{"formula": "HfF4(100) with an extra HfF4 formula unit", "case": "reaction Hf(HCOO)2* + F* + HCOOH(g) → Hf(HCOO)3* + HF(g) at the added Hf atom (originally bonded to 6 F), surface unit cell of 1.52 nm²", "xc": "rev-vdW-DF2//r2SCAN+rVV10", "remark": "not checked against measurements", "ΔE of ligand uptake [eV]": -0.15}
{"formula": "α-AlF3(01-12) at its fivefold-coordinated site", "case": "reaction Al(tfac)2* + F* + Htfac(g) → Al(tfac)3* + HF(g) (tfac = trifluoroacetylacetonate) at a top Al atom (originally bonded to 5 F), surface unit cell of 1.92 nm²", "xc": "RPBE//r2SCAN+rVV10", "remark": "not checked against measurements; a state may be metastable; crowded by its periodic images", "ΔE of ligand uptake [eV]": 1.22}
{"formula": "fluorinated α-Al2O3(0001), with 10.2 F per nm²", "case": "reaction Al* + CH3CN(g) → Al(CH3CN)* at a top Al atom (originally bonded to 3 F and 3 O), in a rebuilt form of the surface, 1.37 nm² cell", "xc": "RPBE//r2SCAN+rVV10", "remark": "not checked against measurements; the surface has many rebuilt forms, and lower ones may exist", "ΔE of ligand uptake [eV]": -1.34}
{"formula": "β-ZrF4(100) + 1 ZrF4 unit", "case": "reaction Zr* + CH3CN(g) → Zr(CH3CN)* at the added Zr atom (originally bonded to 6 F), surface unit cell of 1.54 nm²", "xc": "r2SCAN+rVV10", "remark": "not checked against measurements", "ΔE of ligand uptake [eV]": -1.45}